We ran r²SCAN on ThAs2 (space group Pnma) and found that its energy cost of the most favourable interchange of two atoms of different species is 3.90 eV.